Simulation summary

According to PBEsol, the (100) surface of alpha-TiPt (t_film = 9.1 Å) (remark: doubtful: the cells may differ in a second way, such as a distortion that only some of them made, so their differences needn't come from the stated change) has an average DOS within approximately ±0.2 eV of the Fermi level of 1.218 states/eV per atom.
At the HSE06@PBE level, the (11-20) surface of ordered Mg0.25Hg0.25Zn0.5S (P3m1, No. 156) (t_film = 7.8 Å) shows an electron affinity χ of 3.79 eV.
At the rev-vdW-DF2 level, the (100) surface of Ta2Se (P4/nmm, No. 129) (t_film = 5.0 Å) shows an average DOS within approximately ±0.2 eV of the Fermi level of 0.688 states/eV per atom.
At the revPBE level, Ba2LaPO6 (Fm-3m) shows a formation enthalpy of -2.47 eV/atom.
At the PBE level, the (100) surface of NaScZn4N4 (P2/m, No. 10) (t_film = 11.5 Å) (remark: doubtful: it includes the strain energy of another functional's geometry) shows a specific surface energy of 0.78 J/m2.
According to PBE, a sheet of NbWS4 has a work function of 5.89 eV.
According to PBE, Pt8SiGe3 (I4/mmm) (remark: doubtful: it includes the strain energy of another functional's geometry) has an alloy formation enthalpy from the I4/mmm parent compounds Pt2Si and Pt2Ge of 6.032 meV/atom.
At the SevenNet-0 (machine-learned potential) level, a neutral Ru-on-Bi antisite in BiRuO3 (R3c) (30-atom cell, from the pure elements) (remark: doubtful: it relaxed to a cell whose proportions differ from the given one's by over 8%) shows a formation energy E_f of 1.40 eV.
At the PET-OMat-S+D3(BJ) (machine-learned potential) level, an ultrathin sheet of CdCl2 (R-3m, No. 166) (3L) shows an energy of cleavage of 0.20 J/m2.
According to r2SCAN, a sheet of SbTaSe4 has a work function of 5.60 eV.
At the PET-OMat-S (machine-learned potential) level, Fe2TaVO8 (Amm2) shows a bulk modulus B of 80 GPa.
According to PBEsol, Ni substituting for Co in B2 CoAl (Pm-3m) (12.5% Ni) (remark: doubtful) has an average DOS within approximately ±0.4 eV of the Fermi level of 0.497 states/eV per atom.
According to PET-OMat-S+D3(BJ) (machine-learned potential), a neutral Se monovacancy in ordered HfS1.5Se0.5 (P3m1, No. 156) (24-atom supercell, referenced to the pure elements) has a formation energy E_f of 3.39 eV.
At the PBE level, Li4GeS3O (Cmc21, No. 36) shows a static k value of 11.1.
At the PBEsol level, NiAg2Cu3 (C2/m, No. 12) shows a lattice constant a of 8.729 Å, a lattice constant b of 2.697 Å, a lattice constant c of 7.284 Å, a crystallographic density Dx of 9.859 g/cc, a mean NN distance of 2.582 Å and a lattice parameter β (conventional cell) of 114.0 degrees.
According to PW91, a neutral K interstitial in KAu4Sn2 (I4/mcm) (28-atom cell) has an average DOS within approximately ±0.4 eV of the Fermi level of 0.318 states/eV per atom.